Computed values

Calculations on Cs<sub>2</sub>GeCl<sub>6</sub> (Fm-3m) with BSE on r2SCAN yield a chlorine K-edge XANES linear dichroic signal of 0.00 Mb and a BSE depth of the lowest-energy Cl K-edge XAS peak below the CBM of 2.2 eV.
With BSE on r2SCAN, we obtain for vacancy-ordered double perovskite TiCs<sub>2</sub>Cl<sub>6</sub> a chlorine K-edge XANES linear dichroic signal of 0.00 Mb and a BSE depth of the lowest-energy Cl K-edge XAS peak below the CBM of 2.4 eV.
Calculations on GeH<sub>3</sub>Cl (Cmc2<sub>1</sub>) with BSE on r2SCAN yield a chlorine K-edge XANES linear dichroic signal of 0.35 Mb and a BSE depth of the lowest-energy Cl K-edge XAS peak below the CBM of 3.1 eV.
Calculations on Pb<sub>2</sub>CaO<sub>2</sub>Cl<sub>2</sub> (C2/m) with BSE on r2SCAN yield a chlorine K-edge XANES linear dichroic signal of 0.19 Mb and a BSE depth of the lowest-energy Cl K-edge XAS peak below the CBM of -0.1 eV.
With BSE on r2SCAN, we obtain for K3BrCl2 (Immm) a chlorine K-edge XANES linear dichroic signal of 0.02 Mb and a BSE depth of the lowest-energy Cl K-edge XAS peak below the CBM of 0.3 eV.
Calculations on PtRb<sub>2</sub>Cl<sub>2</sub>F<sub>4</sub> (I4/mmm) with BSE on r2SCAN yield a chlorine K-edge XANES linear dichroic signal of 0.60 Mb and a BSE depth of the lowest-energy Cl K-edge XAS peak below the CBM of 3.1 eV.
Calculations on elpasolite TbNaCs<sub>2</sub>Cl<sub>6</sub> with BSE on r2SCAN yield a chlorine K-edge XANES linear dichroic signal of 0.00 Mb and a BSE depth of the lowest-energy Cl K-edge XAS peak below the CBM of 2.3 eV.
Calculations on TeI<sub>3</sub>Cl (Pmn2<sub>1</sub>) with BSE on r2SCAN yield a chlorine K-edge XANES linear dichroic signal of 0.71 Mb and a BSE depth of the lowest-energy Cl K-edge XAS peak below the CBM of 0.7 eV.
Calculations on Na2TlCl3 (P-3m1) with BSE on r2SCAN yield a chlorine K-edge XANES linear dichroic signal of 0.12 Mb and a BSE depth of the lowest-energy Cl K-edge XAS peak below the CBM of 1.3 eV.